ZnHgGeTe4 (C2); GGA-PBEsol; enthalpy of mixing ΔH_mix from the I-4 end members Hg2GeTe4 and Zn2GeTe4: 13.18 meV/atom